Calculated properties

Calculations on a single ruthenium adatom on Ta(110) whose surface layer is a quarter Cu with GGA-PBEsol (remark: the same calculation in r2SCAN+rVV10 missed its lab check on metal adatoms; the added element's arrangement is assumed) yield an adatom binding energy relative to the free atom (negative = bound) of -7.396 eV.
Calculations on a single adsorbed Cu atom on Cu(100) surface-alloyed with Co to 25% of the top layer with GGA-PBEsol (remark: the same calculation in r2SCAN+rVV10 missed its lab check on metal adatoms; the added element's arrangement is assumed) yield an adatom binding energy relative to the free atom (negative = bound) of -3.490 eV.
Calculations on a single Cu adatom on W(1 ML, pseudomorphic)/Ru(0001) with GGA-PBEsol (remark: the same calculation in r2SCAN+rVV10 missed its lab check on metal adatoms; the added element's arrangement is assumed) yield an adatom binding energy relative to the free atom (negative = bound) of -4.085 eV.
Calculations on a single Mo adatom on Co(0001) with Ta in a quarter of its top layer with r2SCAN+rVV10 (remark: this method missed its lab check on metal adatoms; the added element's arrangement is assumed) yield an adatom binding energy relative to the free atom (negative = bound) of -4.393 eV.
Calculations on a single adsorbed W atom on W(110) surface-alloyed with Si to 25% of the top layer with GGA-PBEsol (remark: the same calculation in r2SCAN+rVV10 missed its lab check on metal adatoms; the added element's arrangement is assumed) yield an adatom binding energy relative to the free atom (negative = bound) of -7.311 eV.
Calculations on a single Ir adatom on Rh(111) under 3% of biaxial compression with GGA-PBEsol (remark: the same calculation in r2SCAN+rVV10 missed its lab check on metal adatoms; functionals disagree on its spin) yield an adatom binding energy relative to the free atom (negative = bound) of -5.749 eV.
With r2SCAN+rVV10, we obtain for a single Ti adatom on clean AlN(10-10) (remark: this method missed its lab check on metal adatoms; the adatom is metastable, as it's lower once it enters or rearranges the surface) an adatom binding energy relative to the free atom (negative = bound) of -3.651 eV.
Calculations on an isolated Cu adatom on a 1T-PtSe2 monolayer with rev-vdW-DF2 (remark: the same calculation in r2SCAN+rVV10 missed its lab check on metal adatoms) yield an adatom binding energy relative to the free atom (negative = bound) of -1.820 eV.
Calculations on a single W adatom on Pd(1 ML, pseudomorphic)/Mo(110) with RPBE (remark: the same calculation in r2SCAN+rVV10 missed its lab check on metal adatoms; the adatom is metastable, as it's lower once it enters or rearranges the surface; the added element's arrangement is assumed) yield an adatom binding energy relative to the free atom (negative = bound) of -3.557 eV.
With HSE06+D3(BJ)//r2SCAN+rVV10, we obtain for a single W adatom on diamond(111), with one H on each top C atom (remark: the same calculation in r2SCAN+rVV10 missed its lab check on metal adatoms; a lower site between the capping atoms may have been missed) an adatom binding energy relative to the free atom (negative = bound) of -0.535 eV.
Calculations on a single Bi adatom on monolayer MoS2 with GGA-PBEsol (remark: the same calculation in r2SCAN+rVV10 missed its lab check on metal adatoms; the program warned about an electronic state) yield an adatom binding energy relative to the free atom (negative = bound) of -0.335 eV.
Calculations on a single adsorbed Ir atom on Ir(111) surface-alloyed with In to 25% of the top layer with r2SCAN+rVV10 (remark: this method missed its lab check on metal adatoms; the added element's arrangement is assumed) yield an adatom binding energy relative to the free atom (negative = bound) of -5.431 eV.
With r2SCAN+rVV10, we obtain for isolated Au_ad on Cl:Si(100)-(2×1) (one Si–Cl bond per dimer atom) (remark: this method missed its lab check on metal adatoms; it lies within the top layers, so is no ordinary adatom) an adatom binding energy relative to the free atom (negative = bound) of -1.965 eV.
Calculations on a lone C adatom on Ti-terminated TiN(111) with nothing else adsorbed with RPBE (remark: not checked against measurements; the slab's magnetism may be an artefact) yield an adatom binding energy relative to the free atom (negative = bound) of -7.336 eV.
With r2SCAN+rVV10, we obtain for an individual Co atom on the (111) surface of Ni (remark: this method missed its lab check on metal adatoms) an adatom binding energy relative to the free atom (negative = bound) of -3.667 eV.
With r2SCAN+rVV10, we obtain for a single C adatom on Pd(111) (remark: not checked against measurements; the slab's magnetism may be an artefact) an adatom binding energy relative to the free atom (negative = bound) of -6.934 eV.